Computed values

Formula	Space group	System	Method	Remark	Result
4H-SiC	-	scandium substituting for silicon adjacent to magnesium substituting for silicon, 4H polytype, charge 0, spin 3/2, on the hexagonal site of Si and the quasi-cubic site of Si, about Cs symmetry, nucleus: Sc with 4 C at 2.10 to 2.15 Å, part of the defect, 2.1 Å from the atom with the most spin	r2SCAN on HSE06 geometries	transition-metal guests' couplings missed their lab check; the ground state is unsure	isotropic ⁴⁵Sc hyperfine coupling constant A_iso 14.3 MHz; ⁴⁵Sc dipolar hyperfine coupling constant T (A_∥ = a_iso + 2T) 7.96 MHz
amorphous InGaZnO_x (In/Ga/Zn molar ratio 10/1/1)	-	In atom (with a share of the trapped electrons; neighbours O at 2.08, 2.17 and 2.19 Å; nearest metal In at 2.93 Å; 2.66 Å from the defect) at interstitial H (charge -1; as a hydroxyl; nearest metals In at 2.6 Å, In at 2.6 Å, In at 2.7 Å, In at 2.8 Å and In at 3.1 Å)	LAK ΔSCF on r2SCAN geometries	not checked against measurements; a learned potential made the glass; it may ionize in a larger cell; metals trap two of the electrons, and in HSE06 such forms are almost never as stable as charge +1; without the cell's charged background, about 0.2 eV higher per unit of positive charge	indium 3d core-level binding energy minus its mean value in the film without defects -0.11 eV
amorphous In-Ga-Zn oxide (In:Ga:Zn = 2:3:1)	-	In atom (bonded to 5 O; 3.37 Å from the defect) at interstitial H (charge -1; as H on metal; nearest metals Ga at 1.7 Å, In at 1.9 Å, Ga at 2.8 Å, Ga at 3.0 Å and Ga at 3.0 Å)	HSE06 on r2SCAN geometries	such values missed their lab check, which had only other elements; a learned potential made the glass; usually not the lowest form at this charge	¹¹⁵In C_Q 335 MHz
ferroelectric orthorhombic HfO2	-	yttrium substituting for hafnium adjacent to silicon substituting for hafnium, charge 0, spin 1/2, about C1 symmetry, nucleus: O with 1 Si at 1.71 Å and 3 Hf at 2.28 to 2.72 Å, 2.53 Å from the atom with the most spin	DD-PBE0 on HSE06 geometries	a lower, rearranged state exists; the electron may be partly the host's own	isotropic ¹⁷O HFCC -5.77 MHz; anisotropic ¹⁷O hyperfine coupling constant b (A∥ = a + 2b) -5.08 MHz; eQV_zz/h at the ¹⁷O nucleus -4.45 MHz; spin density integrated over the atom's Voronoi cell 0.027 electrons
lone Co atom adsorbed on Au(111) with both in-plane lattice constants expanded by 3%	-	-	transition-state theory on RPBE with r2SCAN+rVV10's prefactor	not checked against measurements; the prefactor is assumed, and may be tenfold off; only a scale, as the barrier is under 3 kT	surface exchange rate per path for the adatom at 400 °C 1.9e+11 s⁻¹
Ga_Ti in a-TiSi	-	mean value over the sites sampled	PBEsol on r2SCAN geometries	not checked against measurements; a learned potential made the glass; some hops end in hardly any well; only 2 sites gave a value; sites were chosen for an easy hop of the host's atom	ΔE‡ for the hop into a neighboring Ti vacancy 0.10 eV
near-interface N_O plus H in an a-HfO2/a-In3GaZn2O8 stack	-	0.5 Å into the a-In3GaZn2O8 from interface 1	HISS	one site in one model; includes a wider rearrangement of the stack; the passivant doesn't stay bonded at the defect; not checked against measurements	passivation reaction energy referenced to H2 molecules, with the Fermi level at mid-gap of amorphous In3GaZn2O8 (negative = exothermic) -1.25 eV
bixbyite Y2O3	-	zinc substituting for yttrium, S = 3/2 center of charge +2 and roughly C3 symmetry, on the Y site coordinated by 6 O at 2.28 Å on average	PBEsol on HSE06 geometries	a lower, rearranged state exists; the ground state is unsure	integrated spin density summed over all O sites 3.06 electrons; integrated spin density summed over all Y sites -0.06 electrons; integrated spin density summed over all Zn sites 0.00 electrons
bare amorphous Al2O3	-	O atom (bonded to H and C, and to Al of the surface) of intact adsorbed acetylacetone (enol), coverage 0.90 per nm²	PBEsol ΔSCF on r2SCAN+rVV10 geometries	not checked against measurements; one small patch, and a learned potential made the glass; at best metastable, as a reacted form is lower	core-level O 1s binding-energy shift relative to O bonded to H and C in gaseous Hacac 0.54 eV
amorphous-state ZrF4	-	reaction Zr(acac)2* + F* + Hacac(g) → Zr(acac)3* + HF(g) at a top Zr atom (originally bonded to 6 F), 1.39 nm² surface cell	r2SCAN+rVV10	not checked against measurements; a state may be metastable; crowded by its periodic images; one site of one small amorphous model	ligand uptake energy (negative = exothermic) 0.78 eV
reaction [Fe(H2O)6]²⁺ + C10H12N2O8⁴⁻ = [Fe(C10H12N2O8)]²⁻ + 6 H2O in water	-	ligand, in any protonation state: ethylenediaminetetraacetate	r2SCAN-D4/SMD//B3LYP-D4 with 12 explicit outer waters	the same calculation in ωB97M-V/SMD missed its lab check; the method's mean absolute error on like measurements is 2.9 log units	binding constant expressed as log10 K at 25 °C 33.1
wurtzite Zn0.67Mg0.33O with indium substituted on 4.17% of cation sites and a compensating cation-vacancy concentration of 2.08% of cation sites	-	zero pressure, one Zn29Mg16In2O48 SQS	HSE06 hybrid DFT	this method missed its lab check	calculated bandgap (counting any defect levels) 2.74 eV
CaF2(111)	-	reaction Ca(C2H5)* + F* + Zn(C2H5)2(g) → Ca(C2H5)2* + ZnF(C2H5)(g) at a top Ca atom (originally bonded to 7 F), 1.52 nm² surface cell	r2SCAN+rVV10	not checked against measurements	ligand uptake energy (negative = exothermic) 2.03 eV
wurtzite AlN	P6_3mc, hexagonal	tantalum substituting for aluminum, charge 0, spin 1, about C3v symmetry, nucleus: Al with 4 N at 1.87 to 1.91 Å, 3.31 Å from the atom with the most spin, mean of 3 alike	r2SCAN on HSE06 geometries	-	spin density integrated over the atom's Voronoi cell 0.012 electrons
Ni2Al3	P-3m1, trigonal	Br trapped at a vacancy of Al, energetically preferred site on the Al sublattice	r2SCAN meta-GGA	not checked against measurements; the lowest interstitial has a host atom off its site, which may take a high barrier to reach; includes the vacancy's move to another kind of site	log₁₀ c_v for 50% Br trapping at 100 °C (c_v in vacancies per host atom) -45.8; log₁₀ c_v for 50% Br trapping at 400 °C (c_v in vacancies per host atom) -25.6; log₁₀ c_v for 50% Br trapping at 800 °C (c_v in vacancies per host atom) -16.2
alpha-Ti	P6_3/mmc, hexagonal	vacancy-mediated tantalum diffusion on the titanium sublattice, path: the lowest for long-range travel	RPBE	-	migration barrier E_m 0.57 eV
gas-phase reaction MoOCl4 + Si(CH3)(OSiH3)3 → Mo(OSi(OSiH3)3)(CH3)Cl4	-	second reactant: a molecular model of a methyl; surface modeled: a low-k organosilicate	ωB97X-D3(BJ)	the new group bends back onto the metal, which a surface may not allow	ΔS_rxn at 298 K and 1 bar -196.1 J/(mol K); ΔZPE of reaction 6.9 kJ/mol
amorphous In-Ga oxide (In:Ga = 1:2)	-	O atom (bonded to 1 In and 2 Ga at 1.83 to 2.16 Å), defect-free, quenched sample 3	r2SCAN with semicore states	such values missed their lab check; a learned potential made the glass; the sign means little, as η is near 1	electric quadrupole coupling constant C_Q of the O-17 nucleus 4.48 MHz
(100) 180° DW in polar Pca21-phase ZrO2	-	tetragonal mode keeps its sign, polar-layer registry shifted by half a unit cell, lattice strain of 0% in a and -3% in b, normal to the polar direction	DFT (PBEsol)	not checked against measurements; the functionals may have ended in unlike forms of the wall	domain wall formation energy (DWE) 472.9 mJ/m²
hexagonal La2O3	-	silicon substituting for lanthanum, charge 0, spin 1/2, about Cs symmetry, nucleus: La with 7 O at 2.33 to 2.76 Å, 3.86 Å from the atom with the most spin, mean of 2 alike	DD-PBE0 on HSE06 geometries	hardly checked against measurements for such a metal; this charge is never the stable one; probably depends on the cell's size; the orbital term is left out, and may be large; the isotropic part lacks core polarization	isotropic hyperfine constant a_iso of ¹³⁹La 23.9 MHz; anisotropic ¹³⁹La hyperfine coupling constant b (A∥ = a + 2b) -0.38 MHz
silylated SiO2 (α-cristobalite, (101) face) with 2.4 –OSi(CH₃)₃ and 2.4 residual OH per nm²	-	Si atom (in a molecule with no bond to the surface; bonded to 4 O) of intact adsorbed Si(OEt)4, surface coverage 0.61 nm⁻²	PBEsol ΔSCF on r2SCAN+rVV10 geometries	not checked against measurements; one of several forms of this termination	core-level Si 2p3/2 binding-energy shift (relative to Si bonded to 4 O in gaseous Si(OEt)4) -0.25 eV
reaction Ti(N(CH3)2)2(Cp)* → Ti(N(CH3)2)2* + (Cp)* on Si/Ti-terminated C54-TiSi2(131) (axes a < b < c)	-	-	r2SCAN+rVV10//rev-vdW-DF2	this method puts whole depositions too far uphill	reaction energy with each species adsorbed separately -0.67 eV
aqueous [Au(C2H8N2)2]³⁺	-	square planar, singlet, ligand bound by 4 amine N; ligand, in any protonation state: ethylenediamine	ωB97M-V/SMD//B3LYP-D4 with no outer waters	-	Au–N(amino) WBI 0.42
a free-standing (110) film of 6 cation layers cut from rutile (P42/mnm) GeO2	-	2×1 cell, bare, doped with 2 La for Ge and 1 O vacancy per 36 Å² cell, dopants in the outermost cation layer	r2SCAN on r2SCAN+rVV10 geometries	not checked against measurements	solution energy (taking up hexagonal La2O3 and giving off rutile GeO2) -0.360 eV per La; vacuum-level offset of the doped film minus that of the undoped film (dopant-side face relative to the opposite face) -3.56 eV
gas-phase formation of WH3F3 and SiH3F from WH2F4 and SiH4 via ligand exchange	-	-	PBE0-D3(BJ)//ωB97X-D3(BJ)	not checked against measurements; a structure keeps a stray imaginary mode	activation enthalpy at 298 K relative to the separated reactants on the singlet surface 16.0 kJ/mol
NHN* → N2* + H* on Rh(100)	-	-	harmonic transition-state theory on RPBE//rev-vdW-DF2	-	log₁₀ of the forward rate constant k_f (s⁻¹) at 200 °C 5.8; log₁₀ of the forward rate constant k_f (s⁻¹) at 300 °C 7.2; log₁₀ of the forward rate constant k_f (s⁻¹) at 400 °C 8.1; base-10 logarithm of the per-site reverse rate constant in s⁻¹ at 300 °C and unit coverages 2.9
pristine molybdenum (110) substrate	-	surface Mo atom (bonded to 10 Mo, and to I of the adsorbate; level with the adsorbate-free surface's top heavy atom; one of 6 alike) beside intact adsorbed TiI4, surface coverage 0.89 nm⁻²	r2SCAN+rVV10	partly dissociated, with a bond stretched by over 18%; at best metastable, as a reacted form is lower	smallest bonded Mo–Mo distance 2.67 Å; d_max(Mo–Mo) 3.16 Å; Mo–I bond length to the adsorbate 2.92 Å
amorphous InGaZnO_x (In/Ga/Zn molar ratio 3/1/1)	-	O atom (bonded to 2 In, 1 Ga and 1 Zn; to 1 In, 1 Ga and 1 Zn without the defect; 2.50 Å from the defect) at interstitial H (charge -1; as H on metal; nearest metals Ga at 1.8 Å, In at 1.9 Å, Zn at 3.0 Å, In at 3.4 Å and In at 3.4 Å)	r2SCAN meta-GGA	such values missed their lab check; a learned potential made the glass; usually not the lowest form at this charge; the sign means little, as η is near 1	electric quadrupole coupling constant C_Q of the O-17 nucleus 2.73 MHz; quadrupolar asymmetry 0.94
Si2N2O	Cmc21	P on Si's site, net spin 0 μB at charge -1 and 1 μB at charge -2	HISS	it has rearranged away from the named sites; one charge is never the lowest (negative U); one vibration describes it poorly; from an extrapolated curve; such values missed their lab check	S_HR in charge state -2, from the geometry of charge state -1 87
an O vacancy near the interface of Al2O3 on In0.5Ga0.5As(110)	-	0.3 Å into the amorphous Al2O3 from interface 1, the upper (110) face of In0.5Ga0.5As against Al2O3	r2SCAN meta-GGA	one site in one model; one charge is only metastable; includes a wider rearrangement of the stack; the carrier is trapped on other atoms nearby; the same calculation in HSE06 missed its lab check	trap energy E_T − E_V for the +1/0 transition, with respect to the In0.5Ga0.5As valence band -0.26 eV
Si-H bond cleavage in SiH(GeH3)(OH)-H (SiGe cluster model) by aqueous OH⁻	-	microsolvated by 3 extra waters, 1 mol/L etchant, associative route	PBE0-D3(BJ)/SMD//B3LYP-D4	this method missed its lab check	relative free energy of the product complex (PC) at 25 °C, with the sum of the isolated reactants set to zero -79.8 kJ/mol
ZrF adsorbed on Al-terminated D023-ZrAl3(110)	-	-	rev-vdW-DF2	-	nearest-neighbour Zr_ads–Al_surf distance 2.81 Å; internal Zr-F bond length of the adsorbate 1.93 Å